Simulation summary

DFT-r2SCAN run on Rh5SiTi2 (No. 55) finished: Ti 3d partial density of states at the Fermi level per eV per Ti atom = 0.21, Rh 4d partial density of states at the Fermi level per eV per Rh atom = 0.53, Si 3p partial density of states at the Fermi level per eV per Si atom = 0.095
r2SCAN shifted to the HSE06 gap run on BiCsGeO4 (No. 11) finished: 589 nm refractive index for polarization 5° off the c-axis = 1.85, refractive index at 589 nm for light polarized along b = 1.86, refractive index (589 nm, nearly ⊥ bc plane) = 1.91